Computed values

LiScC (F-43m) was studied in LDA (remark: without LO-TO splitting), where its ω_max(Γ) equals 534 cm^-1.

Within HSE06, In2Al2N3P (P3m1) (remark: without LO-TO splitting) is found to have an ω_max(Γ) of 758 cm^-1.

Ag2CdGeTe2Se2 (C2) (-0.75% (100) biaxial strain) was studied in PBEsol (remark: without LO-TO splitting), where its ω_max(Γ) equals 250 cm^-1.

Within r²SCAN, LaMnFeGe2 (I-4m2) (using the LaMnFeSi2 cell parameters) (remark: doubtful: a control may not isolate what it is meant to, or may not be quite as described; without LO-TO splitting) is found to have an ω_max(Γ) of 274 cm^-1.

ordered GeS0.4Se0.6 (R-3m) was studied in PBEsol (remark: without LO-TO splitting), where its ω_max(Γ) equals 244 cm^-1.

hexagonal Al4SiC4 (-1.5% (0001) biaxial strain) was studied in PET-OMAD-S (machine-learned potential) (remark: without LO-TO splitting), where its ω_max(Γ) equals 862 cm^-1.

Fe3Rh4Ge (P4/mmm) (at 8 GPa) was studied in r²SCAN (remark: without LO-TO splitting), where its ω_max(Γ) equals 290 cm^-1.

Al5PBi2Sb2 (R3m) (+1.6% biaxial strain in the (0001) plane) was studied in GAM (remark: without LO-TO splitting), where its ω_max(Γ) equals 396 cm^-1.

Within PBEsol, WO2 (Fm-3m) (at 5 GPa) (remark: without LO-TO splitting) is found to have an ω_max(Γ) of 568 cm^-1.

Within rVV10, Ge2Bi2Se5 (R3m) (remark: without LO-TO splitting) is found to have an ω_max(Γ) of 196 cm^-1.

Mo3WN2 (Pmm2) (-1% uniaxial strain along [001]) was studied in r²SCAN (remark: without LO-TO splitting), where its ω_max(Γ) equals 592 cm^-1.

KLaSeTe (R3m) was studied in PBEsol (remark: without LO-TO splitting), where its ω_max(Γ) equals 158 cm^-1.